DFT results

interstitial C in the Rh(111) subsurface, 1.8 C atoms/nm², most stable site up to 2.15 Å deep / rev-vdW-DF2 / ν_min(C) (lowest of 3 modes, fixed host) 505 cm⁻¹ / vibrational wavenumber of C in the frozen host (intermediate mode of three) 510 cm⁻¹ / frozen-host frequency of the hardest of the three vibrational modes of the carbon atom 534 cm⁻¹
transition state for C penetration into the Nb(110) surface, 1.6 C atoms/nm², between its most stable site up to 2.15 Å deep and that 2.15 to 4.3 Å deep / rev-vdW-DF2 / frequency ν of the softer of the two C vibrations perpendicular to the diffusion path, host held fixed 602 cm⁻¹ / higher of the two C vibrational frequencies perpendicular to the path (host atoms fixed) 635 cm⁻¹
transition state for C diffusion into Al/Sc-terminated Al₃Sc(111), 1.1 C atoms/nm², between its most stable site up to 2.15 Å deep and that 2.15 to 4.3 Å deep / rev-vdW-DF2 / frequency ν of the softer of the two C vibrations perpendicular to the diffusion path, host held fixed 401 cm⁻¹ / higher of the two C vibrational frequencies perpendicular to the path (host atoms fixed) 729 cm⁻¹
TS for inward diffusion of C at Si-terminated NbSi₂(101̄2), 1.0 C atoms/nm², between its most stable site on the surface and that up to 2.15 Å deep / rev-vdW-DF2 / frequency ν of the softer of the two C vibrations perpendicular to the diffusion path, host held fixed 400 cm⁻¹ / higher of the two C vibrational frequencies perpendicular to the path (host atoms fixed) 891 cm⁻¹